Computed values

Compound & Symmetry & System & Functional & Remark & Volume [Å³ per atom] \\
\hline
In1 Ir1 Ru1 Sn1 & Imm2 & - & HISS & - & 16.2 \\
ordered Pd4Te0.5S0.5 & P-4 & - & r²SCAN+SOC & - & 16.0 \\
Au2 Ba1 Sb2 & P21/m & - & HSE06 & - & 26.6 \\
Ag1 Al5 & P-1 & - & PBEsol & - & 16.3 \\
Ca1 Pd1 Pt1 Sc2 & Cmcm & - & PET-MAD-S 1.6 (machine-learned potential) & - & 22.6 \\
At3 Ba4 H4 I1 & I4mm & - & PET-MAD-S 1.6 (machine-learned potential) & - & 31.2 \\
Cu2 La1 Lu1 O2 Te2 & P4mm & - & MACE-MPA-0 (machine-learned potential) & - & 19.6 \\
Cd2 Hf1 O6 Sn1 & R3 & (0001)-plane biaxial strain: +1.5% & PBEsol & - & 12.7 \\
Co2 In3 & P-3m1 & - & HSE06 & doubtful & 20.0 \\
Cd1 O8 Sn3 Zn1 & Cm & uniaxially strained by +1.5% along [010] & r2SCAN & - & 13.1 \\
ordered Ga0.75Al0.25As & Amm2 & - & PBEsol & - & 22.7 \\
Ba3 O9 Sn2 Zr1 & P-3m1 & - & vdW-DF3-opt1 & - & 14.4 \\